Computed values

Crystal; Symmetry; Case; Functional; Remark; Result
EuVO4; I41/a; (001) surface, 5.7 Å film; DFT-PBEsol; -; "average nearest-neighbor distance ⟨dNN⟩ 1.803 Å; geometric slab thickness excluding atomic radii 4.603 Å; shortest nearest-neighbor distance 1.676 Å"
HfSe (hafnium selenide); I4_1md, No. 109; -; DFT (LDA); -; calculated ε(lowest unoccupied) − ε(highest occupied) 0.022 eV
ZrNi2P2 (zirconium nickel phosphide); I4/mmm, No. 139; -; N12; -; density of states within about 0.4 eV of the Fermi energy 0.358 states/eV per atom
ReMoS3Te; Pm, No. 6; sheet, 1-layer; r2SCAN+D3(BJ); doubtful; WF 3.91 eV